Calculated properties

ordered MgSn₀.₅Ge₀.₅O₃ [Cm], biaxially strained by -1.6% in the (100) plane / MACE-MPA-0 (machine-learned potential) / strain energy per atom: 3.564 meV/atom / average in-plane normal stress (+ tensile, − compressive): -2.962 GPa
Ag3Zn3Sn2 [Pm], +0.5% biaxial strain in the (010) plane / MACE-MPA-0 (machine-learned potential) / strain energy per atom: 0.117 meV/atom / average in-plane normal stress (+ tensile, − compressive): 0.185 GPa
ordered In₀.₅Ga₀.₅P₀.₅As₀.₅ [Pmm2], biaxially strained by -1% in the (100) plane / DFT-PBE / strain energy per atom: 2.105 meV/atom / average in-plane normal stress (+ tensile, − compressive): -1.324 GPa
orthorhombic tridymite (SiO2) [C2221], -0.75% uniaxial strain along [100] / DFT-PBE / strain energy per atom: 0.264 meV/atom / tension-positive uniaxial stress: -0.404 GPa
ordered Cs₀.₅K₀.₅YCdN₂ [I4̄2m], +1.6% biaxial strain in (001), no Poisson relaxation / DFT-PBEsol / strain energy per atom: 5.332 meV/atom / average in-plane normal stress (+ tensile, − compressive): 2.314 GPa
wurtzite MgO [P63mc], -1% biaxial strain in the (10-10) plane / PET-OMAD-S (machine-learned potential) / strain energy per atom: 1.058 meV/atom / average in-plane normal stress (+ tensile, − compressive): -1.393 GPa
CSi [Cm], uniaxial [010] strain of -0.8% / Tersoff (force field) (remark: doubtful: it relaxed to a cell whose proportions differ from the given one's by over 8%) / strain energy per atom: 0.524 meV/atom / tension-positive uniaxial stress: -1.920 GPa
Cu₉Ni [P6̄m2], uniaxial [112̄0] strain of -1% / EAM (force field) / strain energy per atom: 0.528 meV/atom / tension-positive uniaxial stress: -1.468 GPa
AuCl₃CsCu [Ama2], uniaxial [100] strain of -0.8% / DFT-PBE / strain energy per atom: 0.086 meV/atom / tension-positive uniaxial stress: -0.110 GPa
O₆Sb₂Sn [R3], uniaxial [112̄0] strain of +1% / MACE-MPA-0+D3(BJ) (machine-learned potential) / strain energy per atom: -0.167 meV/atom / tension-positive uniaxial stress: -0.140 GPa
CoMnNi [P3m1], biaxially strained by +1.5% in the (0001) plane / MEAM (force field) / strain energy per atom: 4.627 meV/atom / average in-plane normal stress (+ tensile, − compressive): 4.245 GPa
FeNi₆Pt [Fm3̄m], biaxially strained by +2% in the (111) plane / MACE-MPA-0 (machine-learned potential) / strain energy per atom: 11.67 meV/atom / average in-plane normal stress (+ tensile, − compressive): 7.536 GPa